1. splitting of chemisorbed HCl into chlorine and hydrogen adatoms on Mo(110) pre-covered by chlorine at 8.0 atoms/nm², surface cell area 1.12 nm²: harmonic transition-state theory on rev-vdW-DF2 (remark: this method missed its lab check on clean surfaces' barriers; the layer rearranges into a higher form than its reference, and a lower one may exist; any barrier to entering the layer is left out; the saddle is mainly another motion than the bond's breaking) log10 of the reaction probability per collision from the gas (300 °C, if the layer doesn't block it) -4.1
2. reaction Ru(dmbd)(CO)3* → Ru(CO)3* + dmbd* on Ru(0001) precovered with 0.6 dmbd per nm², 1.59 nm² cell, dmbd: 2,3-dimethylbutadiene: harmonic transition-state theory on optB88-vdW//rev-vdW-DF2 (remark: the same calculation in rev-vdW-DF2 missed its lab check on clean surfaces' barriers; DFT didn't follow the whole path; may be too fast, as any rise to the separated fragments isn't counted) log10 of the reaction probability per collision from the gas (300 °C, if the layer doesn't block it) 0.0
3. the reaction Rh(CH2CHCH2)3* → Rh(CH2CHCH2)2(CH2CHCH)* + H* on Rh(111) precovered with 3.8 NH per nm², 1.57 nm² cell: harmonic transition-state theory on optB88-vdW//rev-vdW-DF2 (remark: the same calculation in rev-vdW-DF2 missed its lab check on clean surfaces' barriers; any barrier to entering the layer is left out; may be too fast, as any rise to the separated fragments isn't counted) log10 of the reaction probability per collision from the gas (300 °C, if the layer doesn't block it) -1.8
4. dissociation of Ir(acac)3* into Ir(acac)2* and acac* on Ir(111) with 5.0 preadsorbed O atoms per nm², 1.61 nm² cell, acac: acetylacetonate: harmonic transition-state theory on rev-vdW-DF2 (remark: this method missed its lab check on clean surfaces' barriers; any barrier to entering the layer is left out; DFT didn't follow the whole path; may be too fast, as any rise to the separated fragments isn't counted) log10 of the reaction probability per collision from the gas (300 °C, if the layer doesn't block it) -5.0